Computed values

[GW (G0W0 from PBE)] cubic strontium titanium trioxide (space group Pm-3m): calculated band-gap energy = 3.40 eV; vs experiment: band gap 3.3 eV (cubic perovskite, indirect, approximate)
[GGA-PBE] Zn3S2Se (space group P3m1), +1.2% (11-20) biaxial strain: electron effective mass = 0.14 m₀